According to PBEsol ΔSCF on r2SCAN+rVV10 geometries, a surface O atom (bonded to H and Hf, and to Si of the adsorbate; accepting an H bond from O; level with the adsorbate-free surface's top heavy atom) beside intact adsorbed SiF2 on amorphous HfO2 with 6.7 OH per nm² (coverage 0.84 per nm²) (remark: its lab check passed, but had no case like this; one small patch, and a learned potential made the glass) has a core-level O 1s binding energy (from the vacuum level of the adsorbate-free surface, calibrated to one measured line) of 537.36 eV and a core-level O 1s binding-energy shift (relative to the substrate's own line) of 2.85 eV.
According to ωB97M-V//r2SCAN+rVV10, the etch step *Ti + *OH + HF(g) → *Ti-F + H2O(g) (HF turning OH into H2O; once the site has reacted with 1 HF) on pristine rutile TiO2(110) (1.15 nm² supercell) (remark: not checked against measurements; sensitive to the slab's thickness) has a reaction energy (from the separated reactants to the separated products) of 0.63 eV, a reaction energy (from the separated reactants to the separated products, at the best site found) of -0.29 eV and a reaction energy (from the separated reactants to the adsorbed products, before desorption) of -1.13 eV.
According to r2SCAN + Kubo-Greenwood on PBEsol geometries, randomly distributed Pd_Ta substitutional defects in Ta (space group Im-3m, cubic) (mean over directions with stationary atoms, 12.0 defects for every 100 sites of the host lattice) has a residual resistivity of 51.3 μΩ cm and a residual resistivity per defect concentration of 4.3 μΩ cm per % of sites.
At the RPBE level, Li diffusion along the Σ5 (310)[001] symmetric tilt grain boundary in fcc Rh (remark: the same calculation in r2SCAN missed its lab check; may depend on the cell's width) shows a migration barrier of the Li interstitial or interstitialcy (along [001]) of 1.44 eV and a migration barrier of the Li interstitial or interstitialcy (along [1-30]) of 0.99 eV.
At the HSE06 level, interstitial N in monoclinic ZrO2 (space group P21/c) (net spin 0 μB at charge +3 and 1 μB at charge +2) (remark: such energies were too low in their lab check) shows a vertical emission energy if radiative (electron capture at charge +3) of 2.72 eV.
According to optB88-vdW//rev-vdW-DF2, the reaction RhF6* → RhF5* + F* on Si-terminated MnP-type RhSi(011) (axes b < a < c) precovered with 3.8 N(CH3)2 per nm² (supercell area of 1.58 nm²) (remark: the same calculation in rev-vdW-DF2 missed its lab check on clean surfaces' barriers; the layer rearranges into a higher form than its reference, and a lower one may exist; the clean surface's value is doubtful) has an energy of the transition state less that on the clean surface, both relative to the gas of -0.64 eV.
According to r2SCAN+rVV10, Ta on Al's site in GaAlSb2 (space group P-4m2) (an ordered alloy) (remark: the spin is unsure) has a unpaired electrons (charge +1) of 1, a unpaired electrons (charge 0) of 2, a local moment on the Ta atom (charge +1, in its PAW sphere) of 0.66 μB and a local moment on the Ta atom (charge 0, in its PAW sphere) of 1.19 μB.
At the r2SCAN+rVV10 level, the reaction Sn(THF)* + 4 F* → Sn vacancy + SnF4(THF)(g) at a top Sn atom (originally bonded to 5 O and 1 F) on rutile SnO2(110) fluorinated to a coverage of 9.3 F atoms/nm² (1.29 nm² supercell) (remark: not checked against measurements; a state may be metastable; sensitive to the slab's thickness) shows a desorption energy of the etch product of 4.18 eV.
At the r2SCAN ΔSCF level, an In atom (with a share of the trapped electrons; neighbours O at 2.07, 2.13 and 2.13 Å; H at 2.34 Å; nearest metal In at 2.97 Å; 1.66 Å from the defect) at an O vacancy with one H 3.6 Å away (charge -1; as H on metal; the missing O was bonded to 3 In and 1 Zn; the metals nearest to the vacant site are In at 1.7 Å, In at 2.0 Å, In at 2.3 Å, In at 3.5 Å and In at 3.9 Å) in a-InGaZnO (In:Ga:Zn = 10:1:1) (remark: not checked against measurements; a learned potential made the glass; it may ionize in a larger cell; metals trap two of the electrons, and in HSE06 such forms are almost never as stable as charge +1; without the cell's charged background, about 0.2 eV higher per unit of positive charge) shows a core-level In 3d binding-energy shift (relative to its element's mean in the defect-free film) of -0.25 eV.
According to r²SCAN, a V_As center in c-BAs (total magnetization (μB): 1 for q = 0, 0 for q = -1) (remark: the same atoms are lower as another defect; the spin is unsure; may be a broken-symmetry spin state; such energies were too low in their lab check) has a vertical emission energy if radiative (electron capture at charge 0) of 0.55 eV, a vertical photoionization energy (electron release from charge -1) of 0.67 eV, a vertical emission energy if radiative (hole capture at charge -1) of 0.71 eV and a vertical photoionization energy (hole release from charge 0) of 0.82 eV.
According to r²SCAN, an Au_Al center in sapphire (Al2O3) (total magnetization (μB): 1 for q = -1, 0 for q = -2) (remark: such values missed their lab check) has an emission width at 0 K (electron capture at charge -1) of 0.60 eV.
According to ωB97M-V/SMD//B3LYP-D4, SiGe etching by aqueous OH⁻ plus N(CH3)4⁺ (cluster GeH(SiH3)2-SiH3, Ge-Si bond broken) (adduct-free direct pathway, 1 M etchant as a preformed complex, 3 added explicit waters) (remark: this method missed its lab check) has a Gibbs energy of the reactant complex relative to the separated reactants (25 °C) of 27.4 kJ/mol, a Gibbs energy of the first transition state relative to the separated reactants (Ge-O forms, Ge-Si breaks and H transfer, 25 °C) of 108.5 kJ/mol, a Gibbs energy of the intermediate relative to the separated reactants (with the bond broken and a new group on the center, 25 °C) of 107.3 kJ/mol, a Gibbs energy of the second transition state relative to the separated reactants (H transfer, 25 °C) of 119.3 kJ/mol and a Gibbs energy of the product complex relative to the separated reactants (25 °C) of 29.4 kJ/mol.